Within r²SCAN+rVV10, the reaction O-SiH2(NHtBu)* + H → O-SiH2* + tBuNH2 (ligand's removal by a hydrogen atom; following O-H* + SiH2(NHtBu)2 → O-SiH2(NHtBu)* + tBuNH2; the grafted Si is bonded to one O of the surface) on α-cristobalite SiO2(101) with single silanols (one OH per surface Si) at 4.9 per nm² (surface supercell of 1.63 nm²) (remark: not checked against measurements) is found to have an E_ads before reaction (negative = bound) of -0.09 eV, an E(separated products) − E(separated reactants) of 0.52 eV and a reaction energy ΔE, separated reactants → separated products, at the most favorable site found of 0.45 eV.

The etch step (*N)3Si(NH2) + HF(g) → (*N)2SiF(NH2) + *NH (HF breaking the Si-N back bond, with a neighbouring group of the surface as the proton's relay) on β-Si3N4(10-10) with surface group densities of 4.5 nm⁻² for NH2 and 4.5 nm⁻² for NH (in-plane cell area of 1.32 nm²) was studied in RPBE//r²SCAN+rVV10 (remark: not checked against measurements), where its adsorption energy E_ads before reaction (negative = exothermic) equals -0.51 eV, its E_rxn (product minus isolated reactants) equals -0.07 eV and its ΔEr for the best of the sites examined (separated reactants to product) equals -0.45 eV.

Within HSE06-D3(BJ)//r²SCAN+rVV10, the reaction GaCH3(g) + H* → GaH(CH3)* (insertion in a surface bond) at a surface Ge atom next to Si on H-covered Si(001)-2×1 (2.36 nm² cell) (remark: not checked against measurements) is found to have an adsorption energy E_ads of the reactant (negative = exothermic) of -0.80 eV and a relative energy of the product (non-interacting reactants taken as zero) of -1.46 eV.

The etch step (*Si)2(*SiCl)GeCl + Cl2(g) → (*Si)(*SiCl)GeCl2 + *SiCl (Cl2 breaking the Ge-Si back bond; Ge in place of the reacting Si atom) on Si(100)-(2×1), with one Cl on each dimer atom (1.18 nm² cell) was studied in r²SCAN+rVV10 (remark: not checked against measurements), where its E_ads before reaction (negative = bound) equals -0.20 eV and its energy change from the separated reactants to the product equals -1.35 eV.

The etch step *HfCl2 + HCl(g) → *HfCl2-Cl + H (on 1 O) (HCl splitting its H-Cl bond) on chlorinated m-HfO2(-111) with 2.3 terminal and 6.9 bridging Cl per nm² (at a site where one Hf atom starts bonded to O at 1.98, O at 2.03, O at 2.06, O at 2.17, O at 2.31, Cl at 2.42, Cl at 2.73 Å, 1.31 nm² cell) was studied in ωB97M-V//r²SCAN+rVV10 (remark: not checked against measurements; includes the strain of a crowded layer), where its E_ads before reaction (negative = bound) equals -0.28 eV and its energy change from the separated reactants to the product equals 1.80 eV.

The reaction SiMe3(NMe2) → SiMe3* + NMe2* (dissociative adsorption) on clean (10-10) facet of wurtzite-phase ZnO (surface supercell of 1.34 nm²) was studied in RPBE//r²SCAN+rVV10 (remark: not checked against measurements), where its E_ads before reaction (negative = bound) equals -0.13 eV and its energy of reaction from isolated reactants to product, at the best site identified equals 0.19 eV.

The etch step SF4(g) → F (on 1 Mg) + SF3 (on 2 Mg and 1 O) (SF4 breaking its S-F bond) on pristine MgO(100) (in-plane cell area of 1.41 nm²) was studied in r²SCAN+rVV10 (remark: not checked against measurements; the path starts from an adduct), where its adsorption energy E_ads before reaction (negative = exothermic) equals -1.48 eV.

Within RPBE//r²SCAN+rVV10, the reaction SiH2Cl2(g) → SiH2Cl* + Cl* (dissociative adsorption; SiH2Cl goes to the C atom and Cl to the Si atom) at two bonded surface atoms (bare Si and bare C) on otherwise H-covered 4H-SiC(11-20) (1.07 nm² cell) (remark: not checked against measurements) is found to have an E_ads before reaction (negative = bound) of 0.23 eV and an energy change on going from the separated reactants to the product of -1.06 eV.

Within HSE06-D3(BJ)//r²SCAN+rVV10 with a ωB97M-V cluster correction, the etch step (*Ge)SiHF2 + HCl(g) → *GeH + SiHClF2(g) (HCl breaking the last Si-Ge back bond) on Ge(111), with one H on each top Ge atom (1.25 nm² cell) (remark: not checked against measurements) is found to have an adsorption energy E_ads before reaction (negative = exothermic) of -0.21 eV, a net energy change from isolated reactants to isolated products of -0.69 eV, a reaction energy from separated reactants to adsorbed products of -0.91 eV and a desorption energy of the gas-phase product of 0.23 eV.

The reaction O-H* + SiH2I2 → O-SiH2I* + HI (first ligand exchange) on hydroxylated α-Al2O3(0001), with 15.3 bridging OH per nm² (1.37 nm² cell) was studied in HSE06-D3(BJ)//r²SCAN+rVV10 (remark: not checked against measurements), where its E_ads before reaction (negative = bound) equals -1.02 eV, its E(separated products) − E(separated reactants) equals -0.44 eV and its reaction energy ΔE, separated reactants → separated products, at the most favorable site found equals -0.69 eV.

The reaction O-H* + WF6 → O-WF5* + HF (first ligand exchange) on amorphous InGaZnO4 with an areal OH density of 6.9 groups/nm² (surface supercell of 1.16 nm²) was studied in r²SCAN+rVV10 (remark: not checked against measurements; one patch of a glass that a learned potential made; other bonds change too), where its E_ads before reaction (negative = bound) equals -1.83 eV, its E(separated products) − E(separated reactants) equals -0.85 eV, its reaction energy from separated reactants to adsorbed products, before desorption equals -1.72 eV and its desorption energy of the gaseous product equals 0.87 eV.